{"formula": "tetragonal SrFeCoSi2(100)", "sg": "I-4m2", "case": "7.9 Å film", "xc": "DFT-r2SCAN", "remark": "doubtful", "WF [eV]": 3.79}
{"formula": "TiSe", "case": "(11-20) film, about 8 Å thick, with Te for the outermost Se", "xc": "MS1", "WF [eV]": 3.97}
{"formula": "rhombohedral Ca4Ga2Al(10-11)", "sg": "R-3m", "case": "8.7 Å film", "xc": "DFT-r2SCAN", "WF [eV]": 2.84}
{"formula": "HfTiTa2Ge2", "sg": "I4mm", "case": "(100) surface, 5.7 Å film", "xc": "DFT-HSE06", "WF [eV]": 3.99}
{"formula": "rhombohedral CaAg2Ga(11-20)", "sg": "R-3m", "case": "11.3 Å film", "xc": "DFT-r2SCAN", "WF [eV]": 3.84}
{"formula": "tetragonal Hf3Si2(100)", "sg": "P4/mbm", "case": "14.0 Å film", "xc": "DFT-HSE06", "WF [eV]": 3.86}
{"formula": "monoclinic Bi3Te2Se2(110)", "sg": "C2/m", "case": "12.5 Å film", "xc": "r2SCAN+SOC", "WF [eV]": 4.30}
{"formula": "rhombohedral Zr2Nb2CN3(11-20)", "sg": "R3m", "case": "4.8 Å film", "xc": "DFT-PBEsol", "WF [eV]": 3.45}
{"formula": "MgSnP", "case": "slab cut parallel to the (10-11) plane, about 8 Å thick (on the ordered crystal's own axes), with Pb for the outermost Sn", "xc": "DFT-r2SCAN", "WF [eV]": 4.00}
{"formula": "tetragonal RuNi8(101)", "sg": "I4/mmm", "case": "12.7 Å film", "xc": "DFT-r2SCAN", "WF [eV]": 4.62}
{"formula": "orthorhombic NiGe", "sg": "Pnma", "case": "(110) surface, 8.7 Å film", "xc": "DFT-PBEsol", "WF [eV]": 4.56}
{"formula": "orthorhombic Mg8Au3Bi2(010)", "sg": "Cmmm", "case": "7.3 Å film", "xc": "DFT-HSE06", "WF [eV]": 4.31}